Simulation summary

r²SCAN+rVV10 gives calcium monotelluride (CaTe) (P6₃/mmc, hexagonal) a formation enthalpy of -1.75 eV per atom. As measured, CaTe (Fm-3m) has a formation enthalpy of -272.1 kJ/mol.